Calculated properties

At the r²SCAN level, GeS (space group P42/mnm) shows an unsigned quadrupole coupling constant (QCC) of S of 1.53 MHz and a highest zero-field quadrupole resonance frequency of the S nuclei of 0.841 MHz.
According to r²SCAN, ScMgZrRu (space group P4mm) has an unsigned quadrupole coupling constant (QCC) of Mg of 2.18 MHz, a highest zero-field quadrupole resonance frequency of the Mg nuclei of 0.653 MHz, an electric field gradient Vzz at Zr of 3.38 ×10²¹ V/m², an asymmetry parameter η of the Zr EFG tensor of 0.00, an unsigned quadrupole coupling constant (QCC) of Zr of 14.4 MHz and a highest zero-field quadrupole resonance frequency of the Zr nuclei of 4.32 MHz.
At the r2SCAN+rVV10 level, CeOBr (space group P4/nmm) shows an unsigned quadrupole coupling constant (QCC) of Br of 17.3 MHz and a highest zero-field quadrupole resonance frequency of the Br nuclei of 9.06 MHz.
According to r²SCAN, Ti2VS4 (space group C2/m) has an unsigned quadrupole coupling constant (QCC) of V of 1.29 MHz and a highest zero-field quadrupole resonance frequency of the V nuclei of 0.257 MHz.
At the r²SCAN level, V2Rh3Cu (space group Cmmm) shows an unsigned quadrupole coupling constant (QCC) of Cu of 9.54 MHz and a highest zero-field quadrupole resonance frequency of the Cu nuclei of 5.46 MHz.
At the r²SCAN level, LaNiIn (space group Pnma) shows an unsigned quadrupole coupling constant (QCC) of Ni of 31.5 MHz, a highest zero-field quadrupole resonance frequency of the Ni nuclei of 16.0 MHz, an electric field gradient Vzz at In of -7.62 ×10²¹ V/m², an asymmetry parameter η of the In EFG tensor of 0.18, an unsigned quadrupole coupling constant (QCC) of In of 142 MHz and a highest zero-field quadrupole resonance frequency of the In nuclei of 23.7 MHz.
At the r²SCAN level, La2ScSnC (space group P4/mmm) shows an unsigned quadrupole coupling constant (QCC) of Sc of 72.6 MHz, a highest zero-field quadrupole resonance frequency of the Sc nuclei of 15.5 MHz, an electric field gradient Vzz at Sn of -11.0 ×10²¹ V/m², an asymmetry parameter η of the Sn EFG tensor of 0.00 and an electric field gradient Vzz at C of 0.02 ×10²¹ V/m².
According to r²SCAN, K2Pd3Tl (space group R-3m) has an unsigned quadrupole coupling constant (QCC) of Pd of 128 MHz, a highest zero-field quadrupole resonance frequency of the Pd nuclei of 35.5 MHz, an electric field gradient Vzz at Tl of -48.0 ×10²¹ V/m² and an asymmetry parameter η of the Tl EFG tensor of 0.00.
At the r2SCAN+rVV10 level, KBeCl3 (space group C2/m) shows an unsigned quadrupole coupling constant (QCC) of Be of 0.305 MHz and a highest zero-field quadrupole resonance frequency of the Be nuclei of 0.173 MHz.
At the r2SCAN+U level, InGaCr2O6 (space group R3) shows an unsigned quadrupole coupling constant (QCC) of Ga of 12.4 MHz and a highest zero-field quadrupole resonance frequency of the Ga nuclei of 6.18 MHz.
At the r2SCAN+rVV10 level, starkeyite (MgSO4·4H2O) shows an unsigned quadrupole coupling constant (QCC) of S of 1.54 MHz and a highest zero-field quadrupole resonance frequency of the S nuclei of 0.865 MHz.
According to r²SCAN, HfNb2Fe9 (space group R-3m) has an unsigned quadrupole coupling constant (QCC) of Nb of 16.4 MHz and a highest zero-field quadrupole resonance frequency of the Nb nuclei of 2.73 MHz.